Computed values

[r2SCAN+rVV10] ZnO/GeO₂-doped TeO₂ glass (18 mol% ZnO and 5 mol% GeO₂) (remark: a learned potential made the glass): 300 K min. thermal conductivity (Cahill-Pohl) = 0.59 W m⁻¹ K⁻¹, high-temperature limit of the Cahill-Pohl minimum thermal conductivity = 0.61 W m⁻¹ K⁻¹, longitudinal sound speed cL = 3.23 km/s, shear wave velocity = 1.80 km/s
[r2SCAN+rVV10] Si₆₅N₁₈O₉C₈ glass (2.671 g/cc) (remark: a learned potential made the glass): 300 K min. thermal conductivity (Cahill-Pohl) = 1.3 W m⁻¹ K⁻¹, high-temperature limit of the Cahill-Pohl minimum thermal conductivity = 1.7 W m⁻¹ K⁻¹, longitudinal sound speed cL = 8.49 km/s, shear wave velocity = 4.98 km/s
[r2SCAN+rVV10] amorphous Al53Hf29Si18 oxide (remark: a learned potential made the glass): 300 K min. thermal conductivity (Cahill-Pohl) = 1.1 W m⁻¹ K⁻¹, high-temperature limit of the Cahill-Pohl minimum thermal conductivity = 1.3 W m⁻¹ K⁻¹, longitudinal sound speed cL = 5.86 km/s, shear wave velocity = 3.15 km/s
[r2SCAN+rVV10] Al₂O₃-SiO₂-ZrO₂ glass (38.5 mol% SiO₂ and 7.7 mol% ZrO₂, balance Al₂O₃) (remark: a learned potential made the glass): 300 K min. thermal conductivity (Cahill-Pohl) = 1.3 W m⁻¹ K⁻¹, high-temperature limit of the Cahill-Pohl minimum thermal conductivity = 1.7 W m⁻¹ K⁻¹, longitudinal sound speed cL = 7.31 km/s, shear wave velocity = 4.05 km/s
[r2SCAN+rVV10] S₅₅As₄₅ glass (remark: a learned potential made the glass; its conductivities tend to be high): 300 K min. thermal conductivity (Cahill-Pohl) = 0.32 W m⁻¹ K⁻¹, high-temperature limit of the Cahill-Pohl minimum thermal conductivity = 0.33 W m⁻¹ K⁻¹, longitudinal sound speed cL = 2.54 km/s, shear wave velocity = 1.37 km/s
[r2SCAN+rVV10] Se₄₉Ga₂₆Ge₂₅ glass (remark: a learned potential made the glass; its conductivities tend to be high): 300 K min. thermal conductivity (Cahill-Pohl) = 0.44 W m⁻¹ K⁻¹, high-temperature limit of the Cahill-Pohl minimum thermal conductivity = 0.45 W m⁻¹ K⁻¹, longitudinal sound speed cL = 3.30 km/s, shear wave velocity = 1.86 km/s
[r2SCAN+rVV10] Si₀.₉₅Sr₀.₀₅O₀.₀₉N₁.₂₄ glass (remark: a learned potential made the glass): 300 K min. thermal conductivity (Cahill-Pohl) = 1.5 W m⁻¹ K⁻¹, high-temperature limit of the Cahill-Pohl minimum thermal conductivity = 2.2 W m⁻¹ K⁻¹, longitudinal sound speed cL = 9.48 km/s, shear wave velocity = 5.48 km/s
[r2SCAN+rVV10] amorphous Ti36Ge31Hf26La7 oxide (remark: a learned potential made the glass): 300 K min. thermal conductivity (Cahill-Pohl) = 0.94 W m⁻¹ K⁻¹, high-temperature limit of the Cahill-Pohl minimum thermal conductivity = 1.0 W m⁻¹ K⁻¹, longitudinal sound speed cL = 4.96 km/s, shear wave velocity = 2.63 km/s
[r2SCAN+rVV10] SnO₂-In₂O₃-Ga₂O₃-SiO₂ glass (20 mol% SiO₂, 17.3 mol% In₂O₃ and 16 mol% Ga₂O₃, balance SnO₂) (remark: a learned potential made the glass): 300 K min. thermal conductivity (Cahill-Pohl) = 0.97 W m⁻¹ K⁻¹, high-temperature limit of the Cahill-Pohl minimum thermal conductivity = 1.1 W m⁻¹ K⁻¹, longitudinal sound speed cL = 5.27 km/s, shear wave velocity = 2.74 km/s
[r2SCAN+rVV10] Hf₀.₅₄Al₀.₂₃Si₀.₂₃O₀.₇₅N₀.₇₅ glass (remark: a learned potential made the glass): 300 K min. thermal conductivity (Cahill-Pohl) = 1.0 W m⁻¹ K⁻¹, high-temperature limit of the Cahill-Pohl minimum thermal conductivity = 1.2 W m⁻¹ K⁻¹, longitudinal sound speed cL = 5.44 km/s, shear wave velocity = 2.96 km/s
[r2SCAN+rVV10] Se₃₇Si₃₁As₁₉Te₁₃ glass (remark: a learned potential made the glass; its conductivities tend to be high): 300 K min. thermal conductivity (Cahill-Pohl) = 0.30 W m⁻¹ K⁻¹, high-temperature limit of the Cahill-Pohl minimum thermal conductivity = 0.30 W m⁻¹ K⁻¹, longitudinal sound speed cL = 2.50 km/s, shear wave velocity = 1.38 km/s
[r2SCAN+rVV10] amorphous Si₀.₆₆Zr₀.₂₂Al₀.₁₂O₀.₄₉₆N₀.₉₆₃ (remark: a learned potential made the glass): 300 K min. thermal conductivity (Cahill-Pohl) = 1.3 W m⁻¹ K⁻¹, high-temperature limit of the Cahill-Pohl minimum thermal conductivity = 1.7 W m⁻¹ K⁻¹, longitudinal sound speed cL = 7.73 km/s, shear wave velocity = 4.32 km/s